AsNbO6Pb2 in Pmm2, No. 25 | hybrid DFT (HSE06) | theoretical energy band gap 0.40 eV
Ga6P2AsSb3 in Pm | DFT (PBEsol) | theoretical energy band gap 0.00 eV